Calculations on a (010)-oriented orthorhombic Ti3SiO surface [Cmcm] (outermost layer a half-occupied layer of O, subsurface Ti) with DFT (r2SCAN) yield an outer atoms move out from slab middle (O) of -0.19 Å.
With DFT (r2SCAN), we obtain for a (11-2)-oriented monoclinic LiGeTaO5 surface [C2/c] (outermost layer O, subsurface O and Li) an outer atoms move out from slab middle (O) of -0.87 Å.
With DFT (r2SCAN), we obtain for a (010)-oriented monoclinic Rb3VO(CO3)(O2)2 surface [Cm] (outermost layer Rb, subsurface O) an outer atoms move out from slab middle (Rb) of -0.11 Å.
Calculations on a (0001)-oriented hexagonal Mn3Ni surface [P63/mmc] (outermost layer Mn3Ni, subsurface Mn3Ni) with DFT (r2SCAN) yield an outer atoms move out from slab middle (Mn) of 0.03 Å and an outer atoms move out from slab middle (Ni) of -0.12 Å.
With DFT (r2SCAN), we obtain for the (201) surface of BaSr3O4 [Cmmm] (ending in BaSr3O4 over BaSr3O4) an outer atoms move out from slab middle (Ba) of 0.17 Å and an outer atoms move out from slab middle (Sr) of -0.10 Å.
Calculations on a (110)-oriented tetragonal ordered Mg0.2Cd0.8O surface [I-4] (outermost layer a half-occupied layer of O, subsurface Cd and O) with DFT (r2SCAN) yield an outer atoms move out from slab middle (O) of -0.22 Å.
With r2SCAN+rVV10, we obtain for a (001)-oriented orthorhombic C2H2AgClN2S2 surface [P212121] (outermost layer S, subsurface Ag) an outer atoms move out from slab middle (S) of 0.11 Å.
With DFT (r2SCAN), we obtain for a (001)-oriented monoclinic NpAsS surface [P21/m] (outermost layer S, subsurface Np) an outer atoms move out from slab middle (S) of 0.07 Å.